| Crystal | Space group | System | Functional | Remark | Result |
|---|---|---|---|---|---|
| hexagonal disodium hexafluorozirconate | #189 | - | PET-MAD-S 1.6 (machine-learned potential) | - | shear modulus (Hill average) 32.47 GPa; Young's modulus (Hill average) 84.36 GPa; elastic constant C11 111.7 GPa; elastic constant C12 57.15 GPa; elastic constant C13 33.62 GPa; elastic constant C33 159.2 GPa |
| tetragonal TiNbZn2 | #123 | - | PET-MAD-S 1.6 (machine-learned potential) | - | volume 15 Å³/atom |
| orthorhombic In2AlAs2Sb | #44 | - | r2SCAN+D4 | doubtful: it includes the strain energy of another functional's geometry | formation energy -0.3 eV/atom |
| orthorhombic AuCuZn2 | #59 | - | GGA-PBEsol | - | electron-phonon coupling constant λ 0.377; electrons' mean free path at 300 K 14.31 nm |
| tetragonal Zr8Pd | #139 | on the lattice of Ta8Pd | EAM (force field) | without LO-TO splitting | highest zone-center phonon 271 cm-1 |
| orthorhombic ordered Cd0.25Zn0.75Se0.25S0.75 | #38 | - | PET-MAD-S 1.6 (machine-learned potential) | - | shear modulus (Hill average) 26.57 GPa; Young's modulus (Hill average) 70.30 GPa; highest zone-centre vibration of the computed cell 312.8 cm⁻¹; Poisson's ratio (Hill average) 0.323; longitudinal speed of sound in a polycrystal 4.689 km/s; transverse speed of sound in a polycrystal 2.399 km/s |
| monoclinic NaInAs2O7 | #5 | - | r²SCAN | doubtful | hole mass (harmonic mean over directions) 3.232 m_e |
| monoclinic Mn2ReFeB4 | #6 | - | HSE | - | magnetic moment 1.1 μB/atom |